{"compound": "Zn interstitial in hydrogenated amorphous silicon carbonitride (a-SiCN:H, 39 at.% H)", "system": "net charge 0, mean of per-cell minimum-energy sites", "method": "HSE06 on r²SCAN geometries", "remark": "not checked against measurements; the glass is a bond-switching model", "dissolution energy with respect to a free Zn atom [eV]": -0.36}